DFT results

formula & system & method & remark & result \\
\hline
amorphous oxide of Ga and Zn in the atomic ratio 1:2 & Zn atom (bonded to 4 O; 3.71 Å from the defect) at an O vacancy (charge 0; the missing O was bonded to 2 Ga and 2 Zn; nearest metals Ga at 1.6 Å, Ga at 1.7 Å, Zn at 2.6 Å, Zn at 2.8 Å and Zn at 3.3 Å) & LAK on r2SCAN geometries & such values missed their lab check; a learned potential made the glass; includes a lasting rearrangement of the glass & QCC C_Q for Zn-67 19.9 MHz \\
the gas-phase reaction Rh(C5Me5)(CO)2 → Rh(C5Me5)(CO) + CO & - & CCSD(T)//PBE0-D3(BJ) & not checked against measurements; a ground state's spin is unsure & bond dissociation enthalpy at 298 K 221.9 kJ mol⁻¹ \\
amorphous InGaZnO4 of low density (5.53 g/cm³) & Zn atom (bonded to 5 O; 3.85 Å from the defect) at interstitial H (charge +1; as a hydroxyl; nearest metals In at 2.6 Å, In at 2.7 Å, Zn at 2.8 Å, Zn at 3.0 Å and In at 3.1 Å) & HSE06 on r2SCAN geometries & such values missed their lab check; a learned potential made the glass & QCC C_Q for Zn-67 -15.8 MHz \\
GaN & interstitial H neighboring interstitial F, charge +1, spin 1/2, about C1 symmetry, nucleus: Ga with 4 N at 1.93 to 1.96 Å, 4.32 Å from the atom with the most spin & r2SCAN on HSE06 geometries & a lower, rearranged state exists & CQ(⁶⁹Ga) -6.69 MHz; site spin magnetisation (Voronoi-cell integration) 0.008 electrons \\